Calculated properties

- trigonal Ga₆P₂AsSb₃ (P3m1), at the lattice parameters of Al₆P₂AsSb₃: r2SCAN0 (remark: doubtful) calculated bandgap energy 0.59 eV
- tetragonal Tl₂SCl₄Br₂ (I4/mmm): LDA effective mass of electrons 0.37 m0
- trigonal zirconium molybdenum selenide ZrMo₂Se₈ (P3̄m1): optB88-vdW volume 29.2 Å³/atom
- monoclinic Cr-Fe-Co compound Cr₃Fe₂Co₂ (Cm): PET-OMat-S (machine-learned potential) volume 11.3 Å³/atom
- Nb5CoZn4 (P4/mmm): r2SCAN+rVV10 calculated bandgap energy 0.00 eV
- MnCr2SiSe6 (R3), -2% biaxial strain in the (0001) plane: PBEsol net spin moment 0.92 Bohr magnetons per atom
- cubic yttrium gallium oxide YGaO₃ (Pm3̄m): PBEsol minimum optical phonon frequency ω_min at the Γ point (imaginary modes negative) -165.2 cm^-1, orientationally averaged electronic relative permittivity εr,∞ 5.035, long-wavelength index of refraction (isotropic average) 2.244, birefringence Δn (ne − no) 0.000
- tetragonal Al₂Ge₂O₇ (P4₃2₁2): MACE-MPA-0 (machine-learned potential) (remark: without LO-TO splitting) ω_max(Γ) 880 cm^-1